Q: What does r²SCAN give for MgNiBe4 (F-43m)?
A: The ρ is 3.45 g/cm³, the atomization energy per atom is 3.78 eV/atom and the DOS at the Fermi level is 0.102 per eV per atom.

Task: estimate the r²SCAN result for MgSiAs2 (C222).
Answer: ρ 3.60 g/cm³, E_hull (compound itself excluded from the hull) 27 meV per atom and atomization energy per atom 3.42 eV/atom

Q: What does r2SCAN+rVV10 give for PtAl2V2Te7 (P-3m1)?
A: The ρ is 6.16 g/cm³, the E_hull (compound itself excluded from the hull) is 84 meV per atom and the atomization energy per atom is 3.91 eV/atom.

Q: What does r²SCAN give for CdZnSb4 (P41)?
A: The ρ is 5.49 g/cm³, the E_hull (compound itself excluded from the hull) is 11 meV per atom and the atomization energy per atom is 2.19 eV/atom.

Task: estimate the r2SCAN+rVV10 result for NF3 (P-3).
Answer: ρ 2.20 g/cm³, E_hull (compound itself excluded from the hull) 6 meV per atom and atomization energy per atom 2.43 eV/atom

Q: What does r2SCAN+rVV10 give for HgSn6 (Cmcm)?
A: The ρ is 6.72 g/cm³ and the atomization energy per atom is 3.02 eV/atom.

Q: What does r²SCAN give for TaNiPt2 (I4/mmm)?
A: The ρ is 18.06 g/cm³, the E_hull (compound itself excluded from the hull) is 12 meV per atom, the atomization energy per atom is 6.68 eV/atom and the DOS at the Fermi level is 0.39 per eV per atom.

Q: What does r²SCAN give for ScBeSi (P63/mmc)?
A: The ρ is 3.02 g/cm³, the E_hull (compound itself excluded from the hull) is -24 meV per atom, the atomization energy per atom is 4.79 eV/atom and the DOS at the Fermi level is 0.42 per eV per atom.

Q: What does r²SCAN give for ScHf2TaC4 (R-3m)?
A: The ρ is 10.76 g/cm³, the E_hull (compound itself excluded from the hull) is 73 meV per atom, the atomization energy per atom is 7.78 eV/atom and the DOS at the Fermi level is 0.15 per eV per atom.

Task: estimate the r²SCAN result for BiScSe3 (R3m).
Answer: ρ 5.95 g/cm³, E_hull (compound itself excluded from the hull) 43 meV per atom and atomization energy per atom 3.94 eV/atom

Q: What does r²SCAN give for Zr8N7 (C2/m)?
A: The ρ is 7.11 g/cm³, the E_hull (compound itself excluded from the hull) is 1 meV per atom, the atomization energy per atom is 7.11 eV/atom and the DOS at the Fermi level is 0.30 per eV per atom.

Q: What does r²SCAN give for BaAuF (P4/nmm)?
A: The ρ is 7.99 g/cm³, the E_hull (compound itself excluded from the hull) is 107 meV per atom and the atomization energy per atom is 4.51 eV/atom.